First-principles data

When Co replacing Hf at the I_2 fault, (0001) plane, in hafnium (P6_3/mmc) is calculated with r2SCAN, the nearest-neighbour distance of Co at the site closest to the fault plane is 3.104 Å, the distance between Co and its closest neighboring atom, far from the fault is 2.721 Å and the relaxation volume at a bulk-like site far from the fault plane is -9.1 Å³.

We ran r2SCAN on interstitially incorporated Co in amorphous Ge2As3Se5 (q = +3, average of the lowest-energy sites of the cells) (remark: this method missed its lab check; a learned potential made the glass; the guest binds to a flaw of the glass in some cells; charge or spin leaves the guest in some cells) and found that its d_NN of Co is 2.34 Å.

We ran r2SCAN on an extra Co atom in amorphous GeSe (charge +1, mean over cells' lowest sites) (remark: this method missed its lab check; a learned potential made the glass; charge or spin leaves the guest in some cells) and found that its d_NN of Co is 2.29 Å.